| Formula | Symmetry | System | Functional | Remark | Shortest Ta-Ta distance (among the unstrained crystal's neighbours, at the highest stress) [Å] | Longest Ta-Ta distance (among the unstrained crystal's neighbours, at the highest stress) [Å] |
|---|---|---|---|---|---|---|
| cubic tantalum (Ta) | #229 | under a constant hydrostatic pressure of 4 GPa, in shear on (112) along [-1-11], other stresses relaxed, stress and strain counted from the hydrostatic state | r2SCAN | past the first instability in r2SCAN | 2.74 | 3.61 |